Calculated properties

compound, system, method, remark, result
a-InGaZnO (In:Ga:Zn = 1:1:4), "In atom (bonded to 6 O; 3.50 Å from the defect) at interstitial H (charge -1; as H on metal; nearest metals Zn at 1.7 Å, In at 1.8 Å, Zn at 2.6 Å, Ga at 3.2 Å and Zn at 3.2 Å)", HSE06 on r2SCAN geometries, "such values missed their lab check, which had only other elements; a learned potential made the glass; usually not the lowest form at this charge", C_Q (e²qQ/h) of ¹¹⁵In -365 MHz
amorphous InGaO_x (In/Ga = 1/1), "In atom (bonded to 5 O; 3.84 Å from the defect) at an O vacancy (charge +2; the missing O was bonded to 1 In and 3 Ga; nearest metals In at 2.0 Å, Ga at 2.3 Å, Ga at 2.5 Å, Ga at 2.6 Å and Ga at 2.9 Å)", DFT (r2SCAN), "such values missed their lab check, which had only other elements; a learned potential made the glass", C_Q (e²qQ/h) of ¹¹⁵In 264 MHz; quadrupolar asymmetry 0.83
a-InGaZnO4 (cooling rate 270 K/ps), "In atom (bonded to 5 O; 3.36 Å from the defect) at an O vacancy holding one H (charge -1; as H on metal; the missing O was bonded to 2 In and 2 Zn; nearest metals Zn at 1.8 Å, In at 2.1 Å, Zn at 2.1 Å, In at 2.4 Å and Ga at 3.3 Å)", LAK on r2SCAN geometries, "such values missed their lab check, which had only other elements; a learned potential made the glass; it may ionize in a larger cell; metals trap two of the electrons, and in HSE06 such forms are almost never as stable as charge +1", C_Q (e²qQ/h) of ¹¹⁵In 264 MHz
amorphous In-Zn oxide (In:Zn = 1:2), "In atom (bonded to 5 O; 3.93 Å from the defect) at an O vacancy holding one H (charge +1; as H on metal; the missing O was bonded to 1 In and 3 Zn; nearest metals Zn at 1.6 Å, Zn at 2.3 Å, In at 2.3 Å, Zn at 2.9 Å and Zn at 3.6 Å)", DFT (r2SCAN), "such values missed their lab check, which had only other elements; a learned potential made the glass; includes a lasting rearrangement of the glass", C_Q (e²qQ/h) of ¹¹⁵In -151 MHz; quadrupolar asymmetry 0.61
a-InGaZnO (In:Ga:Zn = 3:1:2), "In atom (bonded to 6 O; 3.46 Å from the defect) at an O vacancy holding one H (charge -1; as H on metal; the missing O was bonded to 3 In and 1 Zn; nearest metals Zn at 1.7 Å, In at 2.1 Å, In at 2.4 Å, In at 2.5 Å and In at 3.5 Å)", LAK on r2SCAN geometries, "such values missed their lab check, which had only other elements; a learned potential made the glass; it may ionize in a larger cell; metals trap two of the electrons, and in HSE06 such forms are almost never as stable as charge +1", C_Q (e²qQ/h) of ¹¹⁵In 244 MHz
amorphous In-Ga-Zn oxide (In:Ga:Zn = 10:1:1), "In atom (neighbours O at 2.10, 2.14, 2.18 and 2.27 Å; H at 1.90 Å; nearest metal In at 3.27 Å; 1.9 Å from the defect) at an O vacancy holding one H (charge +1; as H on metal; the missing O was bonded to 3 In; nearest metals In at 2.1 Å, In at 2.2 Å, In at 2.3 Å, In at 3.5 Å and In at 3.8 Å)", HSE06 on r2SCAN geometries, "such values missed their lab check, which had only other elements; a learned potential made the glass", C_Q (e²qQ/h) of ¹¹⁵In 124 MHz; quadrupolar asymmetry 0.56
a-InGaZnO (In:Ga:Zn = 5:1:3), "In atom (bonded to 5 O at 2.07 to 2.23 Å), defect-free, melt-quenched sample 2", LAK on r2SCAN geometries, "such values missed their lab check, which had only other elements; a learned potential made the glass", C_Q (e²qQ/h) of ¹¹⁵In 115 MHz
a-InGaZnO (In:Ga:Zn = 2:1:3), "In atom (bonded to 5 O; to 6 O without the defect; 2.51 Å from the defect) at an O vacancy holding one H (charge +1; as H on metal; the missing O was bonded to 1 In and 2 Zn; nearest metals Zn at 2.0 Å, Zn at 2.2 Å, In at 2.5 Å, Zn at 3.0 Å and In at 3.1 Å)", DFT (r2SCAN), "such values missed their lab check, which had only other elements; a learned potential made the glass", C_Q (e²qQ/h) of ¹¹⁵In -363 MHz; quadrupolar asymmetry 0.37
a-InGaZnO (In:Ga:Zn = 2:2:1), "In atom (bonded to 5 O at 2.00 to 2.22 Å), defect-free, melt-quenched sample 1", DFT (r2SCAN), "such values missed their lab check, which had only other elements; a learned potential made the glass", C_Q (e²qQ/h) of ¹¹⁵In 227 MHz; quadrupolar asymmetry 0.81
amorphous In-Ga-Zn oxide (In:Ga:Zn = 4:2:3), "In atom (bonded to 4 O and 1 H; to 5 O without the defect; 2.00 Å from the defect) at an O vacancy holding one H (charge +1; as H on metal; the missing O was bonded to 1 In, 1 Ga and 1 Zn; nearest metals Ga at 1.8 Å, In at 2.1 Å, Zn at 2.4 Å, In at 3.2 Å and Zn at 3.3 Å)", DFT (r2SCAN), "such values missed their lab check, which had only other elements; a learned potential made the glass", C_Q (e²qQ/h) of ¹¹⁵In 117 MHz; quadrupolar asymmetry 0.41
amorphous InGaO_x (In/Ga = 3/1), "In atom (bonded to 5 O at 2.04 to 2.13 Å), defect-free, melt-quenched sample 1", r2SCAN with semicore states, "such values missed their lab check, which had only other elements; a learned potential made the glass", C_Q (e²qQ/h) of ¹¹⁵In 299 MHz
amorphous In-Zn oxide (In:Zn = 1:3), "In atom (bonded to 5 O; 2.79 Å from the defect) at interstitial H (charge -1; as a hydroxyl; nearest metals Zn at 2.6 Å, In at 2.7 Å, In at 2.8 Å, Zn at 2.9 Å and Zn at 2.9 Å)", DFT (r2SCAN), "such values missed their lab check, which had only other elements; a learned potential made the glass; it may ionize in a larger cell; metals trap two of the electrons, and in HSE06 such forms are almost never as stable as charge +1", C_Q (e²qQ/h) of ¹¹⁵In 81 MHz; quadrupolar asymmetry 0.32